Computed values

crystal	space group	case	method	CQ(⁶⁹Ga) [MHz]	atomic spin population (Voronoi partitioning) [electrons]
wurtzite GaN	P63mc	Ni on Ga's site, charge 0, spin 3/2, about C3v symmetry, nucleus: Ga with 4 N at 1.94 to 1.96 Å, 3.17 Å from the atom with the most spin, mean of 3 alike, the lower in isotropic coupling's size of 2 such	PBEsol on HSE06 geometries	2.71	0.008